Computed values

## CoMn2O6 [#12]
r2SCAN+U+rVV10 results
Co–O nearest-neighbor distance: 1.87 angstrom
Mn–O nearest-neighbor distance: 1.89 angstrom

## FeZn5 [#65]
DFT-r2SCAN results
Fe–Zn nearest-neighbor distance: 2.63 angstrom
Zn–Zn nearest-neighbor distance: 2.63 angstrom

## Rb3LiPu2O9 [#164]
r2SCAN+U results
Pu–O nearest-neighbor distance: 1.92 angstrom
Li–O nearest-neighbor distance: 2.35 angstrom
Rb–O nearest-neighbor distance: 2.97 angstrom

## Ba2Ta2O7 [#12]
DFT-r2SCAN results
Ta–O nearest-neighbor distance: 1.83 angstrom
Ba–O nearest-neighbor distance: 2.67 angstrom

## Ni15O16 [R-3m]
r2SCAN+U results
Ni–O nearest-neighbor distance: 1.78 angstrom

## Mn2MoO6 [#136]
r2SCAN+U results
Mn–O nearest-neighbor distance: 1.93 angstrom
Mo–O nearest-neighbor distance: 1.94 angstrom

## beta-Cu2V2O7 [#15]
DFT-r2SCAN results
V–O nearest-neighbor distance: 1.65 angstrom
Cu–O nearest-neighbor distance: 1.90 angstrom

## K3Pa3PuTe8 [#166]
r2SCAN+rVV10 results
Pa–Te nearest-neighbor distance: 3.11 angstrom
Pu–Te nearest-neighbor distance: 3.18 angstrom
K–Te nearest-neighbor distance: 3.47 angstrom

## BaRuSn4 [#140]
DFT-r2SCAN results
Ru–Sn nearest-neighbor distance: 2.81 angstrom
Ba–Sn nearest-neighbor distance: 3.61 angstrom

## Tl2Rh2SnO6 [#12]
DFT-r2SCAN results
Rh–O nearest-neighbor distance: 2.07 angstrom
Sn–O nearest-neighbor distance: 2.10 angstrom
Tl–O nearest-neighbor distance: 2.77 angstrom

## Hg2Tl6Te3 [#2]
r2SCAN+rVV10 results
Hg–Hg nearest-neighbor distance: 2.89 angstrom
Hg–Tl nearest-neighbor distance: 3.05 angstrom
Hg–Te nearest-neighbor distance: 3.12 angstrom
Tl–Te nearest-neighbor distance: 3.16 angstrom

## BaSrCa2Pt [#123]
DFT-r2SCAN results
Ca–Pt nearest-neighbor distance: 2.90 angstrom
Sr–Pt nearest-neighbor distance: 3.01 angstrom
Ba–Sr nearest-neighbor distance: 4.10 angstrom

## MnBrCl [#12]
r2SCAN+U+rVV10 results
Mn–Cl nearest-neighbor distance: 2.55 angstrom
Mn–Br nearest-neighbor distance: 2.68 angstrom

## Cs3GaAs2 [#14]
r2SCAN+rVV10 results
Ga–As nearest-neighbor distance: 2.32 angstrom
Cs–As nearest-neighbor distance: 3.51 angstrom
Cs–Ga nearest-neighbor distance: 3.56 angstrom

## K2CuAuCl6 [#139]
r2SCAN+rVV10 results
Cu–Cl nearest-neighbor distance: 2.20 angstrom
Au–Cl nearest-neighbor distance: 2.36 angstrom
K–Cl nearest-neighbor distance: 3.49 angstrom

## BaSbO3 [#148]
DFT-r2SCAN results
Sb–O nearest-neighbor distance: 2.01 angstrom
Ba–O nearest-neighbor distance: 2.84 angstrom

## Sc2Ti4Si3N3 [#15]
DFT-r2SCAN results
Ti–N nearest-neighbor distance: 2.07 angstrom
Sc–N nearest-neighbor distance: 2.22 angstrom
Ti–Si nearest-neighbor distance: 2.64 angstrom

## Ca2CrF8 [#2]
r2SCAN+U results
Cr–F nearest-neighbor distance: 1.77 angstrom
Ca–F nearest-neighbor distance: 2.23 angstrom

## Rb5LiO2Se [#123]
r2SCAN+rVV10 results
Li–O nearest-neighbor distance: 1.76 angstrom
Rb–O nearest-neighbor distance: 2.77 angstrom
Rb–Se nearest-neighbor distance: 3.58 angstrom

## CsCl5 [#12]
r2SCAN+rVV10 results
Cl–Cl nearest-neighbor distance: 2.05 angstrom
Cs–Cl nearest-neighbor distance: 3.51 angstrom

## Lu5Y11O24 [#1]
DFT-r2SCAN results
Lu–O nearest-neighbor distance: 2.20 angstrom
Y–O nearest-neighbor distance: 2.23 angstrom

## C11H9N5OS [#2]
r2SCAN+rVV10 results
C–S nearest-neighbor distance: 1.64 angstrom

## MgIrGa3 [P21/m]
DFT-r2SCAN results
Ir–Ga nearest-neighbor distance: 2.51 angstrom
Mg–Ir nearest-neighbor distance: 2.75 angstrom

## HfCrAl4 [Pmma]
DFT-r2SCAN results
Cr–Al nearest-neighbor distance: 2.38 angstrom
Hf–Cr nearest-neighbor distance: 2.71 angstrom

## HoSb [#225]
r2SCAN+rVV10 results
Ho–Sb nearest-neighbor distance: 3.07 angstrom

## Li2C5O5·2H2O [#15]
r2SCAN+rVV10 results
H–O nearest-neighbor distance: 0.98 angstrom
C–O nearest-neighbor distance: 1.24 angstrom
Li–O nearest-neighbor distance: 1.90 angstrom

## Y2V4Fe3C3 [#15]
DFT-r2SCAN results
V–C nearest-neighbor distance: 2.01 angstrom
Y–C nearest-neighbor distance: 2.42 angstrom
Fe–Fe nearest-neighbor distance: 2.63 angstrom

## BaAgS2 [#123]
r2SCAN+rVV10 results
Ag–S nearest-neighbor distance: 2.48 angstrom
Ba–S nearest-neighbor distance: 3.24 angstrom

## Li3Ag3ZnF8 [#166]
DFT-r2SCAN results
Li–F nearest-neighbor distance: 2.01 angstrom
Zn–F nearest-neighbor distance: 2.02 angstrom
Ag–F nearest-neighbor distance: 2.46 angstrom

## TiNbCu2Sn4 [#99]
DFT-r2SCAN results
Cu–Sn nearest-neighbor distance: 2.60 angstrom
Sn–Sn nearest-neighbor distance: 2.86 angstrom
Ti–Sn nearest-neighbor distance: 2.94 angstrom
Nb–Sn nearest-neighbor distance: 2.96 angstrom

## C12H24Ca2CoN6O24 [#2]
r2SCAN+U+rVV10 results
Ca–O nearest-neighbor distance: 2.33 angstrom

## V2Mn2Co2GeSi [#115]
DFT-r2SCAN results
Co–Si nearest-neighbor distance: 2.44 angstrom
V–Co nearest-neighbor distance: 2.44 angstrom
V–Mn nearest-neighbor distance: 2.45 angstrom
Mn–Ge nearest-neighbor distance: 2.47 angstrom